First-principles data

Compound	Space group	Theory	Result
BaCu2Al9	I41/amd	r2SCAN	electric field gradient Vzz at Ba -1.31 ×10²¹ V/m²; electric field gradient asymmetry η at the barium nucleus 0.00; size of the Ba NMR quadrupolar coupling CQ 7.49 MHz; frequency of the uppermost Ba NQR line 3.75 MHz; electric field gradient Vzz at Cu -0.34 ×10²¹ V/m²; electric field gradient asymmetry η at the copper nucleus 0.16
Tl2NiCl2F2	C2/m	r²SCAN+U+rVV10	electric field gradient Vzz at Tl -8.88 ×10²¹ V/m²; electric field gradient asymmetry η at the thallium nucleus 0.10; electric field gradient Vzz at Ni -5.56 ×10²¹ V/m²; electric field gradient asymmetry η at the nickel nucleus 0.06; size of the Ni NMR quadrupolar coupling CQ 21.8 MHz; frequency of the uppermost Ni NQR line 10.9 MHz
BaMnP2O7	P2_1/c	r²SCAN+U	electric field gradient Vzz at Ba 7.73 ×10²¹ V/m²; electric field gradient asymmetry η at the barium nucleus 0.94; size of the Ba NMR quadrupolar coupling CQ 44.1 MHz; frequency of the uppermost Ba NQR line 25.1 MHz; electric field gradient Vzz at Mn 6.78 ×10²¹ V/m²; electric field gradient asymmetry η at the manganese nucleus 0.18
Ca2LaRh2	Immm	r2SCAN	electric field gradient Vzz at Ca 1.21 ×10²¹ V/m²; electric field gradient asymmetry η at the calcium nucleus 0.78; size of the Ca NMR quadrupolar coupling CQ 1.20 MHz; frequency of the uppermost Ca NQR line 0.239 MHz; electric field gradient Vzz at La 5.30 ×10²¹ V/m²; electric field gradient asymmetry η at the lanthanum nucleus 0.58
ZnIn2CrF6	I4/mmm	r²SCAN+U	electric field gradient Vzz at Zn -4.55 ×10²¹ V/m²; electric field gradient asymmetry η at the zinc nucleus 0.00; size of the Zn NMR quadrupolar coupling CQ 13.4 MHz; frequency of the uppermost Zn NQR line 4.03 MHz; electric field gradient Vzz at In 1.41 ×10²¹ V/m²; electric field gradient asymmetry η at the indium nucleus 0.00
Cs6SF4	Cmcm	r²SCAN+rVV10	electric field gradient Vzz at S -2.96 ×10²¹ V/m²; electric field gradient asymmetry η at the sulfur nucleus 0.09; size of the S NMR quadrupolar coupling CQ 4.97 MHz; frequency of the uppermost S NQR line 2.49 MHz
FeMo2S4	C2/c	r2SCAN	electric field gradient Vzz at Fe 14.3 ×10²¹ V/m²; electric field gradient asymmetry η at the iron nucleus 0.41
Ca12Bi4PN3	Im-3m	r²SCAN+rVV10	electric field gradient Vzz at Bi -8.96 ×10²¹ V/m²; electric field gradient asymmetry η at the bismuth nucleus 0.00; size of the Bi NMR quadrupolar coupling CQ 91.5 MHz; frequency of the uppermost Bi NQR line 15.2 MHz; electric field gradient Vzz at P 0.00 ×10²¹ V/m²; electric field gradient Vzz at N -1.73 ×10²¹ V/m²
Ca2Cu2Zn	Immm	r2SCAN	electric field gradient Vzz at Ca -1.50 ×10²¹ V/m²; electric field gradient asymmetry η at the calcium nucleus 0.52; size of the Ca NMR quadrupolar coupling CQ 1.48 MHz; frequency of the uppermost Ca NQR line 0.309 MHz; electric field gradient Vzz at Cu 4.78 ×10²¹ V/m²; electric field gradient asymmetry η at the copper nucleus 0.49
TaVPd4	Pmmm	r2SCAN	electric field gradient Vzz at Ta -6.97 ×10²¹ V/m²; electric field gradient asymmetry η at the tantalum nucleus 0.25; size of the Ta NMR quadrupolar coupling CQ 534 MHz; frequency of the uppermost Ta NQR line 114 MHz; electric field gradient Vzz at V 2.20 ×10²¹ V/m²; electric field gradient asymmetry η at the vanadium nucleus 0.73
GeSb2Te4	R3m	r²SCAN+rVV10	electric field gradient Vzz at Ge -2.09 ×10²¹ V/m²; electric field gradient asymmetry η at the germanium nucleus 0.00; size of the Ge NMR quadrupolar coupling CQ 9.88 MHz; frequency of the uppermost Ge NQR line 1.65 MHz
Sr4MnN4	Pnma	r2SCAN	electric field gradient Vzz at Mn -6.98 ×10²¹ V/m²; electric field gradient asymmetry η at the manganese nucleus 0.36; size of the Mn NMR quadrupolar coupling CQ 55.7 MHz; frequency of the uppermost Mn NQR line 16.3 MHz